DFT results

[r²SCAN] Sb diffusion along the Σ11 (113)[1-10] symmetric tilt grain boundary in fcc Ir (remark: this method missed its lab check): E_seg relative to the most stable bulk Ir site (negative = bound) = -0.63 eV
[GGA-PBEsol] Ti diffusion along the Si-terminated 3C-SiC(111)/Ir(111) coincidence interface, domain-matched at 4:3 surface unit cells, 30° twist, SiC carrying strains of 1.9% and 1.9% (remark: the same calculation in r2SCAN missed its lab check; an idealized interface): E_seg relative to the most stable bulk Ir site (negative = bound) = -0.24 eV
[r²SCAN] B atom migration along the coincidence-matched Ir(111)/TiN(111) heterointerface with N-terminated TiN, domain-matched at 16:13 surface unit cells, 13.9° twist, TiN carrying strains of 0.8% and 0.8% (remark: this method missed its lab check; an idealized interface): E_seg relative to the most stable bulk Ir site (negative = bound) = -1.68 eV